A neutral vacant nickel site (site 2 of 3) in Ba$_{6}$Ni$_{5}$O$_{15}$ (space group R32) (26-atom supercell, referenced to the pure elements) was studied in DFT (PBEsol), where its ΔE$_{f}$ equals 2.90 eV.
a (110)-oriented IrPt$_{8}$ surface (space group I4/mmm) (11.7 Å thin film) was studied in r2SCAN+SOC, where its γ$_{surf}$ equals 1.99 J/m2.
a (100)-oriented CeCoGeH surface (space group P4/nmm) (9.9 Å thin film) was studied in DFT (r2SCAN), where its valence band maximum below the vacuum level equals 3.35 eV.
a (110)-oriented KBaSb surface (space group F-43m) (11.5 Å thin film) was studied in DFT (LDA), where its calculated electronic band gap equals 0.73 eV.
TiInNi$_{2}$O$_{6}$ (space group R3) was studied in MGGAC, where its D(E) averaged from about 0.4 eV below to about 0.4 eV above E$_{F}$ equals 0.202 states/eV per atom, its spin polarization ratio near the Fermi energy equals 99.95 % and its largest on-site spin moment equals 1.434 μB.
Within vdW-DF3-opt2, MgLa$_{2}$InN (space group P4/mmm) is found to have a D(E) averaged from about 0.4 eV below to about 0.4 eV above E$_{F}$ of 0.463 states/eV per atom.
TeSe (space group P2$_{1}$2$_{1}$2$_{1}$) was studied in DFT (LDA) (remark: doubtful), where its D(E) averaged from about 0.4 eV below to about 0.4 eV above E$_{F}$ equals 0.410 states/eV per atom.
A 2D form of InGaS$_{3}$ (space group Cmc2$_{1}$) (layer number N = 1) was studied in PBEsol+D3(BJ), where its CBM effective mass equals 0.36 mₑ.
Within EAM (force field), Pd$_{2}$Pt$_{7}$AuAg (space group Cm) is found to have a V/N of 15.1 A^3/atom.
a (110)-oriented Sc$_{2}$FeAg surface (space group P4/mmm) (8.8 Å thin film) was studied in DFT (LDA) (remark: doubtful), where its E$_{vac}$ − E$_{F}$ equals 4.00 eV.
Within DFT (r2SCAN), a (001)-oriented ReTe$_{2}$ surface (space group Pa-3) (9.8 Å thin film) is found to have a mean nearest-neighbour (NN) spacing of 2.631 angstrom, a film thickness measured between the outermost atomic centers of 8.235 angstrom and a shortest interatomic distance of 2.573 angstrom.
Within optB86b-vdW, ZrSnSe4 (space group P21/m) is found to have a calculated lowest direct bandgap of 0.897 eV.